Calculated properties

At the r2SCAN meta-GGA level, germanium nitride (I-43d, #220) shows an energy of formation of -0.11 eV per atom. Experiment gives Ge3N4 (phase not stated) a formation enthalpy of -15.1 kcal/mol (298 K).